We ran r2SCAN on Pt2ZnGa (P4/mmm, No. 123) and found that its formation energy per atom is -0.61 eV atom⁻¹.
When BaCaLa2In4 (R-3m) is calculated with r2SCAN, the magnitude of the Ca quadrupole coupling constant is 0.111 MHz, the highest-frequency Ca NQR line is 0.024 MHz, the V_zz(La) is 1.59 ×10²¹ V/m², the asymmetry parameter of the electric field gradient at La is 0.00, the magnitude of the La quadrupole coupling constant is 7.91 MHz and the highest-frequency La NQR line is 1.70 MHz.
When MgZnSeS (P3m1, No. 156) is calculated with HSE06, the calculated band gap is 3.09 eV.
We ran r2SCAN on Co3NiB4 (Pm, No. 6) and found that its orbital-resolved DOS at E_F for Co 3d (eV⁻¹ per Co atom) is 0.64, its orbital-resolved DOS at E_F for Ni 3d (eV⁻¹ per Ni atom) is 0.39 and its orbital-resolved DOS at E_F for B 2p (eV⁻¹ per B atom) is 0.12.
We ran r2SCAN on Sr3BiV3O12 (C2/m, No. 12) and found that its formation energy per atom is -2.74 eV atom⁻¹.
When BaZnGa (C2/m, No. 12) is calculated with r2SCAN, the absorption cross section per particle volume (C_abs/V) for a small sphere immersed in water, 400 to 700 nm is 16 μm²/μm³ and the absorption cross section per particle volume (C_abs/V) for a small sphere immersed in water, 700 to 1350 nm is 7.6 μm²/μm³.
When Ir3Ge7 (Im-3m) is calculated with r2SCAN, the imaginary part of the interband dielectric function at 3 eV is 24 and the imaginary part of the interband dielectric function at 5 eV is 13.
We ran r2SCAN on ScMnNi (Imma, No. 74) and found that its bulk modulus B_0 is 111 GPa.
When gadolinium oxycarbonate (Gd2O2(CO3)) (Cmcm, No. 63) is calculated with r2SCAN, the Pugh's ratio B/G is 2.50, the longitudinal wave speed c_L is 5.56 km s⁻¹, the transverse wave speed c_T is 2.84 km s⁻¹, the mean acoustic wave velocity is 3.18 km s⁻¹, the Debye temperature is 407 K and the κ_L,min is 1.2 W/(m·K).
When YSc2Pd9 (P4/mmm) is calculated with r2SCAN, the ρλ product along the least favorable axis is 15.6 ×10⁻¹⁶ Ω m².
When BaNi4As2 (Cmmm, No. 65) is calculated with r2SCAN, the absorption cross section per particle volume (C_abs/V) for a small sphere immersed in water, 400 to 700 nm is 24 μm²/μm³ and the absorption cross section per particle volume (C_abs/V) for a small sphere immersed in water, 700 to 1350 nm is 5.7 μm²/μm³.
When CsTlCoCl4 (P2_1/m, No. 11) is calculated with r2SCAN+U+rVV10, the valence-band separation E_v1 − E_v2 within the VBM spin channel is 0.11 eV.